{"compound": "bismuth(III) sulfide", "system": "2D form, parallel bilayer, S-on-S stacking", "method": "DFT-LDA", "electron affinity [eV]": 5.6}
{"compound": "Hf2N2IBr", "system": "sheet, two layers, turned 180°, I over N", "method": "r2SCAN+rVV10", "remark": "doubtful", "electron affinity [eV]": 4.8}
{"compound": "gallium(II) sulfide", "system": "2D form, bilayer, 180° twist, S above a hollow site", "method": "r2SCAN+D3(BJ)", "electron affinity [eV]": 3.8}
{"compound": "MoSe2", "system": "sheet, two layers, turned 180°, Se over a hollow", "method": "GGA-PBE", "electron affinity [eV]": 3.9}
{"compound": "indium monotelluride", "system": "2D form, parallel bilayer, Te-on-Te stacking", "method": "r2SCAN+rVV10", "electron affinity [eV]": 3.9}
{"compound": "MoS2", "system": "sheet, two layers, parallel, S over a hollow", "method": "HSEsol", "remark": "doubtful", "electron affinity [eV]": 4.0}
{"compound": "ordered In0.5Ga0.5S", "system": "2D form, untwisted bilayer, S facing a hollow of the other layer", "method": "HSE", "remark": "doubtful", "electron affinity [eV]": 3.9}
{"compound": "BiSbSe2Te", "system": "2D form, parallel bilayer, Se-on-Se stacking", "method": "DFT-LDA", "remark": "doubtful", "electron affinity [eV]": 5.1}
{"compound": "germanium carbide", "system": "2D form, bilayer, 180° twist, C on top of Ge", "method": "SCAN", "electron affinity [eV]": 3.0}
{"compound": "SSeSn", "system": "2D form", "method": "optB86b-vdW", "remark": "doubtful", "electron affinity [eV]": 5.2}
{"compound": "BiSbSeTe2", "system": "sheet, two layers, turned 180°, Te over Bi", "method": "HSE06@PBE", "remark": "doubtful", "electron affinity [eV]": 4.8}
{"compound": "ordered GaSe0.5S0.5", "system": "2D form", "method": "HSEsol", "remark": "doubtful", "electron affinity [eV]": 3.5}
{"compound": "WSeTe", "system": "sheet", "method": "HSE06@PBE", "remark": "doubtful", "electron affinity [eV]": 3.5}
{"compound": "cadmium(II) iodide", "system": "2D form, bilayer, 0° twist, I atop Cd", "method": "PBE+D3(BJ)", "electron affinity [eV]": 4.0}
{"compound": "molybdenum ditelluride", "system": "2D form", "method": "rev-vdW-DF2", "electron affinity [eV]": 4.0}
{"compound": "ScSbSeTe2", "system": "sheet, two layers, turned 180°, Te over Sc", "method": "vdW-DF2", "remark": "doubtful: the smearing may have much effect on the result", "electron affinity [eV]": 5.7}
{"compound": "BiS3Sb", "system": "2D form, bilayer, 180° twist, S on top of S", "method": "PBE+D3(BJ)", "remark": "doubtful", "electron affinity [eV]": 5.3}
{"compound": "PbSe", "system": "sheet, two layers, parallel, Pb over Se", "method": "rVV10", "remark": "doubtful", "electron affinity [eV]": 5.8}
{"compound": "AlCdInS4", "system": "2D form, parallel bilayer, S-on-S stacking", "method": "r2SCAN+rVV10", "remark": "doubtful", "electron affinity [eV]": 3.9}
{"compound": "Bi2Se2Te", "system": "2D form, bilayer, 0° twist, Se atop Te", "method": "PBE+D3(BJ)", "electron affinity [eV]": 4.8}
{"compound": "GeHgSe2", "system": "2D form", "method": "r²SCAN", "remark": "doubtful", "electron affinity [eV]": 5.5}
{"compound": "BiSbSnTe4", "system": "2D form, bilayer, parallel stacking, Te above subsurface Te", "method": "DFT-LDA", "remark": "doubtful", "electron affinity [eV]": 4.6}
{"compound": "Ge2S5Sb2", "system": "2D form, 180°-twisted bilayer with S directly above non-interfacial S", "method": "DFT-LDA", "electron affinity [eV]": 5.0}
{"compound": "indium monoselenide", "system": "2D form", "method": "optB86b-vdW", "electron affinity [eV]": 4.6}